Formula & Space group & Case & Theory & Remark & Result \\
\hline
m-HfO$_2$ & - & Ce$_\text{Hf}$ & r²SCAN with HSE06 band edges & - & transition level above valence band (0/-1) 3.72 eV; transition level below conduction band (0/-1) 1.97 eV \\
SrAl$_2$S$_4$ & #70 & H$_\text{i}$ & r²SCAN with HSE06 band edges & - & transition level above valence band (+1/-1) 2.41 eV; transition level below conduction band (+1/-1) 2.40 eV \\
Ba$_2$InSbO$_6$ & #225 & N$_\text{O}$ & DD-RSH-CAM & - & transition level above valence band (+1/0) 2.31 eV; transition level below conduction band (+1/0) 1.56 eV; transition level above valence band (0/-1) 3.37 eV; transition level below conduction band (0/-1) 0.50 eV \\
C$_{12}$H$_{10}$CdN$_2$O$_8$ & #13 & v$_\text{N}$ & r²SCAN+rVV10 with HSE06 band edges & Its formation energy is below zero at every Fermi level, so either the crystal takes up this defect in bulk, or a competing phase that would limit it isn't listed & transition level above valence band (+1/0) 1.62 eV; transition level below conduction band (+1/0) 1.91 eV; transition level above valence band (0/-1) 3.08 eV; transition level below conduction band (0/-1) 0.45 eV \\
bixbyite Y$_2$O$_3$ & - & Hf$_\text{Y}$-Hf$_\text{Y}$ & r2SCAN & at or just beyond a band edge in HSE06 & transition level above valence band (-1/-2) 4.97 eV \\
Cd$_3$BeTe$_4$ & #215 & Cd$_\text{Te}$ & r²SCAN+rVV10 with HSE06 band edges & - & transition level above valence band (+2/+1) 0.78 eV; transition level below conduction band (+2/+1) 1.32 eV; transition level above valence band (+1/0) 0.83 eV; transition level below conduction band (+1/0) 1.26 eV; transition level above valence band (0/-1) 1.64 eV; transition level below conduction band (0/-1) 0.46 eV \\
delta′-SrSiO$_3$ & - & Si$_\text{i}$ & r²SCAN with HSE06 band edges & - & transition level above valence band (0/-1) 4.80 eV; transition level below conduction band (0/-1) 1.70 eV; transition level above valence band (-1/-2) 4.83 eV; transition level below conduction band (-1/-2) 1.68 eV \\